DFT results

According to r2SCAN on HSE06 geometries, the Hᵢ-Si_Ga associate in GaP (+1 charge state, S = 1/2, near-C3v symmetry) (remark: this charge is never the stable one) has a total spin population on the Ga atoms of 0.10 electrons, a total spin population on the H atoms of 0.14 electrons, a total spin population on the P atoms of 0.54 electrons and a total spin population on the Si atoms of 0.22 electrons.
At the r2SCAN on HSE06 geometries level, the Sc_Ga-Mn_Ga associate in GaN (net charge 0, S = 2 spin state, roughly Cs-symmetric) shows a total spin population on the Ga atoms of 0.12 electrons, a total spin population on the Mn atoms of 3.69 electrons, a total spin population on the N atoms of 0.18 electrons and a total spin population on the Sc atoms of 0.01 electrons.